Simulation summary

[HSE06 ΔSCF on r²SCAN+rVV10 geometries] bare (0001) face of beta-Si3N4, Mo atom (in C5MoO5; bonded to 5 C, and to N and Si of the surface) of reacted Mo(CO)6 (split into C5MoO5 (on N and Si) and CO (on N and Si)), adsorbed at an areal density of 0.67/nm² (remark: not checked against measurements; the surface is metastable, as it has a lower form; other products may be lower; less sure for a transition metal in a compound): Mo 3d5/2 BE shift from Mo bonded to 6 C in gaseous hexacarbonylmolybdenum = -0.65 eV
[PBEsol ΔSCF on r²SCAN+rVV10 geometries] AlN(0001) with 0.75 F per top-layer Al atom, Mo atom (bonded to 2 O and 2 Cl, and to F of the surface) of intact adsorbed MoO2Cl2, adsorbed at an areal density of 1.00/nm² (remark: not checked against measurements; the slab has an unscreened polarization field; a bond of the surface opens; less sure, as electrons probably drifted into a level that the hole pulls down; less sure for a transition metal in a compound): chemical shift of the molybdenum 3d5/2 binding energy relative to Mo with 2 O and 2 Cl neighbours in MoO2Cl2 vapour = 0.13 eV